DFT results

compound  symmetry  case  method  remark  result
Ni(CH$_{2}$CHCH) adspecies on the Al termination of NiAl(100)  -  -  RPBE//rev-vdW-DF2  the same calculation in rev-vdW-DF2 missed its lab check  formation energy (against Ni(s), CH4(g) and H2(g)) 2.43 eV
HCOOH* → COOH* + H* on EtCp-precovered Ru(10$\bar{1}$5) (1.8 EtCp/nm²)  -  1.69 nm² cell  harmonic transition-state theory on optB88-vdW//rev-vdW-DF2  the same calculation in rev-vdW-DF2 missed its lab check on clean surfaces' barriers; an adsorbed state may be short-lived; the saddle is mainly another motion than the bond's breaking  log10 of the forward rate constant in s⁻¹ (200 °C) 11.6; log10 of the forward rate constant in s⁻¹ (300 °C) 11.9; log10 of the forward rate constant in s⁻¹ (400 °C) 12.0
β-Si3N4(0001) with 6.0 NH2 and 6.0 NH per nm²  -  reaction N-SiMe(NMe2)2* + NH3 → N-SiMe(NH2)(NMe2)* + HNMe2 (co-reactant's ligand exchange; following N-H* + SiMe(NMe2)3 → N-SiMe(NMe2)2* + HNMe2; the grafted Si is bonded to one NH of the surface), 1.50 nm² cell  transition-state theory on HSE06-D3(BJ)//r²SCAN+rVV10  r2SCAN+rVV10 missed its lab check on barriers  log10 of the rate of crossing the barrier in s⁻¹ (from the gas at 1 Torr, per free site, 100 °C) -16.1; log10 of the rate of crossing the barrier in s⁻¹ (from the gas at 1 Torr, per free site, 200 °C) -12.4; log10 of the rate of crossing the barrier in s⁻¹ (from the gas at 1 Torr, per free site, 300 °C) -10.0; log10 of the rate of crossing the barrier in s⁻¹ (from the gas at 1 Torr, per free site, 400 °C) -8.2; log10 of the rate constant of crossing the barrier in s⁻¹ (from the adsorbed state, 100 °C) -11.1; log10 of the rate constant of crossing the barrier in s⁻¹ (from the adsorbed state, 200 °C) -6.5
hydroxylated α-Al2O3(0001), with 15.3 bridging OH per nm²  -  reaction O-H* + LaCp3 → O-La(C5H5)2* + CpH (first ligand exchange), 1.37 nm² cell  HSE06-D3(BJ)//r²SCAN+rVV10  -  calculated gap of the thin slab with its surface states (before the step) 5.65 eV; highest occupied level of the slab (before the step, relative to vacuum) -6.32 eV; lowest unoccupied level of the slab (before the step, relative to vacuum) -0.67 eV; calculated gap of the thin slab with its surface states (at the transition state) 4.31 eV; calculated gap of the thin slab with its surface states (after the step, with any gaseous product gone) 3.98 eV; highest occupied level of the slab (after the step, with any gaseous product gone, relative to vacuum) -5.48 eV
ZrSiO4  I41/amd  Al on Si's site next to Y on Zr's site, charge -1, spin 1/2, about Cs symmetry, nucleus: Al with 4 O at 1.70 to 1.80 Å, part of the defect, 1.8 Å from the atom with the most spin  DD-PBE0 on HSE06 geometries  the sign means little, as η is near 1  quadrupole coupling eQVzz/h of ²⁷Al -13.4 MHz
Si2Cl6 adsorbed on Si-terminated Mo3Si(110) precovered with 3.0 PF3 per nm²  -  1.35 nm² cell  rev-vdW-DF2  -  longest Cl-Si bond length within the adsorbate 2.06 Å; Si-Si bond length within the adsorbate 2.38 Å
fluorinated ($\bar{1}$11) facet of m-ZrO$_{2}$ carrying 18.0 F per square nanometre  -  reaction Zr(OCH3)* + 3 F* → Zr vacancy + ZrF3(OCH3)(g) at a top Zr atom (originally bonded to 6 F; already out on the surface, 6.4 Å from its lattice site), in a rebuilt form of the surface, 1.33 nm² cell  rev-vdW-DF2//r²SCAN+rVV10  not checked against measurements; includes a rearrangement of the surface; the surface has many rebuilt forms, and lower ones may exist; the surface is metastable, as it has a lower form  desorption energy of the etch product 1.89 eV
an N dangling bond (backed by three Ga) with S in place of the N near the interface of SiO2 on the polar faces of Al0.25Ga0.75N  -  1.1 Å into the Al0.25Ga0.75N from interface 2, the N face, (000-1), of Al0.25Ga0.75N against SiO2  TASK  one site in one model; shallow levels aren't counted; the carrier is trapped on other atoms nearby  stable charge with the Fermi level at the VBM of Al0.25Ga0.75N 1 e; stable charge with the Fermi level at the CBM of Al0.25Ga0.75N 0.00 e
SiO$_{2}$(101) (α-cristobalite, 4.9 single silanols/nm²)  -  band of the Si-O stretch of OH bonded to Hf and Si (mixed with the torsion of OH bonded to Si; 2 modes per cell) at the reacting site before the step Hf-O-H* + InMe3 → Hf-O-InMe2* + CH4 (earlier: HfCl4 binds at O-H and loses Cl as HCl, then H2O replaces the grafted group's Cl with OH, releasing HCl (three times)), 1.6 nm² cell  r²SCAN+rVV10  -  mean length of the stretching bonds 1.668 Å; Cartesian force constant between the bond's two atoms (along the bond) 19.9 eV/Å²; share of the named motion in the band 47 %
zinc monoxide  P6$_{3}$mc  Cu on Zn's site at the threading screw (c-type) dislocation, Burgers vector [0001], line along [0001], lowest core structure found, one defect per 10.4 Å of line  r²SCAN  -  distance from Cu to its nearest atom (in the bulk, charge 0) 1.89 Å; Löwdin charge of Cu (in the bulk, charge 0) 1.22 e; Hirshfeld moment of Cu (in the bulk, charge 0) 0.70 μB; relaxation volume (in the bulk, charge 0) -0.3 Å³
near-interface Si vacancy, SiO$_{2}$ on the polar faces of 4H SiC, model no. 3  -  5.8 Å into the 4H-SiC from interface 1, the Si face, (0001), of 4H-SiC against SiO2, at a site bonded to 4 C  HSE  one site in one model  net spin moment (charge state -1) 3 μB; shortest distance across the vacancy, C-C (charge state -1) 3.18 Å; largest Hirshfeld spin of one atom, on C (charge state -1) 0.49 μB
clean Mo(110)  -  band of the rock of CH3 bonded to C (mixed with the skeletal bend at CH bonded to two C and N; skeletal bend at N bonded to two C and two Mo; the 6th highest in wavenumber of 8 such; one mode per cell) at the reacting site after the step SiH3(NiPr2) → SiH3* + NiPr2*, 1.1 nm² cell  r²SCAN+rVV10  the product may have lower forms  share of the named motion in the band 34 %